Task: estimate the DFT-r2SCAN result for the Si(i) defect in alpha-quartz silicon(IV) oxide (P3221, trigonal) (charge +4, atom: Si with 4 O at 1.56 to 1.75 Å and 1 Si at 2.62 Å, part of the defect).
Answer: net Bader charge on Si in the ground state 3.20 e and Si Bader charge variation ΔQ with respect to the perfect lattice -0.03 e